Simulation summary

[r²SCAN] N substituting for O near the a-Al2O3/a-InGaZnO4 interface, site with 1 Ga, 2 In and 1 Zn neighbors in amorphous InGaZnO4, 2.7 Å away from interface 2 (remark: one site in one model; the glass itself may hold the carrier; the defect moves or rebonds away from this site; includes a wider rearrangement of the stack; not converged with the cell's size; an unsure charge correction; the same calculation in HSE06 missed its lab check): transition level above valence band of amorphous InGaZnO4 (+4/-1) = 1.15 eV
[r²SCAN+rVV10] uncovered (111) face of iridium, band of the symmetric C-H stretch of CH3 bonded to Si (2 modes per cell) at the reacting site after the step SiMe3* → SiMe2* + Me* (earlier: SiMe3(NMe2) dissociates at its bond to NMe2), simulation cell of 1.0 nm² (remark: such values missed their lab check in r2SCAN+rVV10; the product may have lower forms): harmonic wavenumber (intensity-weighted mean) = 2978 cm-1, anharmonic wavenumber (Morse estimate) = 2843 cm-1, harmonic wavenumber with D in place of H = 2137 cm-1
[r²SCAN+rVV10 on r²SCAN geometries] Co_i in amorphous Na2Si2O5, mean over the most stable site of each cell (remark: not checked against measurements; a learned potential made the glass): transition level above valence band (+2/+1) = 2.33 eV, transition level above valence band (+1/0) = 3.44 eV, transition level above valence band (0/-1) = 3.55 eV
[GGA-PBEsol] single Al adatom at an Zn-substituted A-type step of Al(111), with every second edge atom replaced by Zn (remark: the adatom is metastable, as it's lower once it enters or rearranges the surface; the added element's arrangement is assumed): energy at the step's foot relative to the terrace = -0.769 eV
[dielectric-dependent range-separated hybrid r²SCAN] Si on W's site beside a vacancy of S in free-standing monolayer 2H-WS2: most stable charge with Fermi level in mid gap = 0.00 e, highest stable charge = 1 e, lowest stable charge = -1 e
[PBEsol on HSE06 geometries] antiferrodistortive TiSrO3, pair made of a fluorine atom occupying an oxygen lattice site and a magnesium atom occupying a titanium lattice site (F_O–Mg_Ti), charge 0, spin 1/2, on the O site with 4 Sr and 2 Ti at a mean 2.49 Å, about C1 symmetry, nucleus: F with 1 Mg at 2.02 Å, 1 Ti at 2.13 Å and 2 Sr at 2.63 Å, part of the defect, 2.84 Å from the atom with the most spin (remark: this charge is never the stable one; some of the distortion may be the host's own): net spin on the atom (in its Voronoi cell) = -0.001 electrons
[GGA-PBEsol] C in Fd-3m, interstitial F, charge -1 (remark: from a small supercell, whose images affect the defect strongly; rough, as an atom is too loosely held to be harmonic): stretching force constant between F and C (the nearest C) = 19.3 eV/Å², stretching force constant between F and C (the 2nd nearest C) = 4.4 eV/Å², stretching force constant between F and C (the 3rd nearest C) = 13.8 eV/Å², stretching force constant between F and C (the 4th to 5th nearest C) = 13.6 eV/Å²
[transition-state theory on RPBE//r²SCAN+rVV10] otherwise bare GaSb(110), reaction Al(CH3)2* → AlCH3* + CH3* (decomposition of an adsorbed fragment; the group's CH3 moves to a surface Ga atom that is bonded to its site, and its Al atom bonds to a surface Ga atom that is bonded to its site) at two bonded surface atoms (Ga-CH3 and Sb-Al(CH3)2), surface supercell of 1.58 nm² (remark: r2SCAN+rVV10 missed its lab check on barriers; the surface rearranged as it relaxed): log10 of the rate constant of crossing the barrier in s⁻¹ (from the start of the path, 400 °C) = 7.3, log10 of the rate constant of crossing the barrier in s⁻¹ (from the start of the path, 550 °C) = 8.2, log10 of the rate constant of crossing the barrier in s⁻¹ (from the start of the path, 700 °C) = 8.8
[PBEsol ΔSCF on r²SCAN geometries] zinc-blende ZnS in F-43m, interstitial H next to interstitial H, charge 0, atom: Zn with 4 S at 2.32 to 2.34 Å, 4.4 Å from the defect (remark: such values missed their lab check, which had only other elements): core-level Zn 2p binding-energy shift (relative to the perfect crystal) = -0.03 eV
[r²SCAN+rVV10//rev-vdW-DF2] SiI3OCH(CH3)2* dissociation to SiI2OCH(CH3)2* and I* on C54-phase TiSi2(131) with mixed Si/Ti termination (indexed with a < b < c) (remark: the same calculation in rev-vdW-DF2 missed its lab check; an adsorbate has partly split; it probably has a faster way to split; the top lies below the separated reactants or products): activation barrier from the adsorbed reactant = -0.01 eV
[RPBE on r²SCAN geometries] Al3Ni2 in P-3m1, platinum diffusion by exchange with a vacancy, replacing nickel, with a nickel-site vacancy as its partner (remark: not checked against measurements; activation energies built on it missed their lab check): migration barrier (within the (001) plane) = 2.47 eV, upper bound on the migration barrier (in all three dimensions) = 2.71 eV, top of the highest hop in which the guest moves (above the lowest guest-vacancy pair) = 2.47 eV
[PBEsol ΔSCF on r²SCAN+rVV10 geometries] pristine surface of amorphous Al2O3, surface Al atom (bonded to 5 O; 2.4 Å below the adsorbate-free surface's top heavy atom) beside intact adsorbed ZrCl4, adsorbed at an areal density of 0.90/nm² (remark: its lab check passed, but had no case like this; one small patch, and a learned potential made the glass; at best metastable, as a reacted form is lower): core-level Al 2p3/2 binding-energy shift (relative to the substrate's own line) = 0.26 eV
[HISS] wurtzite AlN in P63mc, Cl on N's site, net spin 0 μB at charge 0 and 1 μB at charge -1: mass-weighted displacement ΔQ between the charge states (0/-1) = 1.49 amu^½ Å, largest displacement of an atom between the charge states (0/-1) = 0.16 Å
[rev-vdW-DF2] CH3CHO adsorbed on Pt(111) (remark: this method missed its lab check on binding energies): harmonic free energy of adsorption at 10 Pa (200 °C) = 0.78 eV, harmonic free energy of adsorption at 10 Pa (300 °C) = 1.05 eV, harmonic free energy of adsorption at 10 Pa (400 °C) = 1.33 eV
[HSE] Ag_ad on free-standing ML InSe: most stable charge with Fermi level in mid gap = 1 e, highest stable charge = 1 e, lowest stable charge = 0.00 e
[rev-vdW-DF2] hydroxyl-terminated monoclinic HfO2(-111) with 2.3 terminal and 2.3 bridged OH per nm², band of the antisymmetric Si-Cl stretch of Cl bonded to Hf and Si (mixed with the antisymmetric Hf-O stretch of O bonded to three Hf and Si; one mode per cell) at the reacting site after the step O-H* + Si2Cl6 → O-Si(SiCl3)Cl2* + HCl (SiCl3 = trichlorosilyl), simulation cell of 1.3 nm² (remark: not checked against measurements; the product may have lower forms): infrared intensity (per cell, field normal to the surface) = 1.3 km/mol